formula, symmetry, system, method, remark, result, expt.
HgZn3S3Se, "R3m, #160", -, PBEsol, -, calculated band gap Eg 0.7 eV, -
SnSi4C2Ge3, Cm, "neutral C-on-Si antisite (next to 1 C), 30-atom cell", HSE06, -, DOS within ~0.4 eV of EF 0.089 states/eV per atom, -
HfZr2N, "C2/m, #12", -, LDA, -, DOS within ~0.4 eV of EF 0.621 states/eV per atom, -
V3Ir, "Fm-3m, #225", -, optB88-vdW, -, DOS within ~0.2 eV of EF 0.733 states/eV per atom; mean Fermi velocity ⟨vF⟩ 2.532 10⁵ m/s, -
CuAu3Ag2In4Sn2, "Fmm2, #42", -, r2SCAN, -, mean interatomic distance between copper and its 8 nearest neighbouring atoms 2.694 Å, -
VMnFeAl (110), "F-43m, #216", 8.0 Å film, rev-vdW-DF2, doubtful, work function Φ 5.0 eV, -
MgCd4Se5, I-4, -, PET-OMat-S (machine-learned potential), -, volume 29 Å^3/atom, -
Gd2ZnO4, "C2/m, #12", "Zn-site Al, 1 in 4", HSE06, doubtful: the cell isn't fully relaxed, energy of substitution -2.4 eV, -
PdCuSn, I4/mmm, "neutral Cu-on-Sn antisite, 30-atom cell, from the pure elements", PBEsol, -, E_f 1.5 eV, -
SrMg2Pd, "Cmcm, #63", "neutral vacancy on the Sr sublattice, 32-atom cell, from the pure elements", PET-OMat-S (machine-learned potential), -, E_f 2.0 eV, -
CoAlCl6, -, "neutral vacancy on the Co sublattice in a sheet, 32-atom cell", HISS, -, ionization potential (IP) 8.4 eV, -
LaCoIr, "Imma, #74", "Co-site Pt, 25% Pt", PBEsol, -, DOS within ~0.4 eV of EF 0.968 states/eV per atom, -
wurtzstannite Cu2ZnGeS4, -, "S-site Si (site 1 of 3), 1 in 16", HSE06, -, calculated largest Eg near the Fermi energy 1.116 eV; calculated ε(lowest unoccupied) − ε(highest occupied) 1.116 eV, "undoped Cu2ZnGeS4 (orthorhombic, Pmn21): band gap = 2.04 eV"
Mg4Ag3Ge (11-20), "R-3m, #166", 4.7 Å film, PBEsol, -, work function Φ 4.0 eV, -
W2CoRuCu3Ni, "C2/m, #12", -, r2SCAN, -, K0 232 GPa, -
BaCuSeF, P4/nmm, "(100) surface, 8.3 Å film", HISS+SOC, doubtful: it includes the strain energy of another functional's geometry, surface energy γ 0.5 J/m2, -
Li4BaBi2, "C2/m, #12", -, r2SCAN0, -, calculated band gap Eg 1.7 eV, -
Cu2C3S3, "P-1, #2", "Cu-site Cd (site 3 of 3), 1 in 8", SevenNet-0 (machine-learned potential), -, energy of substitution -0.2 eV, -
YScAs (101), "P4/nmm, #129", 7.2 Å film, r2SCAN, -, DOS within ~0.2 eV of EF 0.991 states/eV per atom, -
Zr6CuAs2 (10-10), "P-62m, #189", 19.2 Å film, HSE06, -, calculated band gap Eg 0.0 eV, -
Cd5SSe4 (100), "I-4, #82", 4.8 Å film, r2SCAN, -, ionization potential (IP) 6.2 eV, -
Sc4AsTe3, "Cmmm, #65", "As-site Si, 1 in 4", PBEsol, -, energy of substitution 1.1 eV, -
Zr2Ge, P31m, "neutral Ge vacancy (site 2 of 2), 27-atom cell, Ge-rich", optB88-vdW, doubtful: it includes the strain energy of another functional's geometry, E_f 3.6 eV, -
InGa4NAs4, Cm, "(010) surface, 7.8 Å film", HSE06, -, CBM depth below vacuum 3.7 eV, -
Cs2InBr3Cl2, "Cm, #8", -, TPSS, doubtful: it includes the strain energy of another functional's geometry, ΔE_mix vs. I4mm Cs2InCl5 and I4mm Cs2InBr5 1.812 meV atom⁻¹, -
Nb3PtS8, P-3m1, -, HSE06+D3(BJ), -, formation enthalpy -0.9 eV per atom, -
MgScPt4Si2, Amm2, "neutral Pt vacancy (site 2 of 2), 24-atom cell, from the pure elements", r2SCAN, -, E_f 2.1 eV, -
NiAs-type AlAs, "P6_3/mmc, #194", -, optB88-vdW+SOC, -, DOS within ~0.4 eV of EF 0.220 states/eV per atom, -
CaMg6VO8, "P4/mmm, #123", -, PBEsol, "doubtful: the moment doesn't fit the electron count, so bands are partly filled on this k-mesh", maximum local spin moment 2.244 μ_B, -
MnCo2Al3 (110), "P4/mmm, #123", 4.0 Å film, r2SCAN, -, magnetic moment per atom 1.1 μ_B/atom, -
Sc3AlN4, Pmmn, "(010) surface, 11.1 Å film", HSE03, -, ionization potential (IP) 4.2 eV, -
PdNi3Se6, "R3, #146", "neutral vacancy on the Ni sublattice (site 2 of 3), 30-atom cell", r2SCAN, -, average nearest-neighbor outward relaxation at the defect site -0.040 Å; maximum host-atom displacement 0.217 Å, -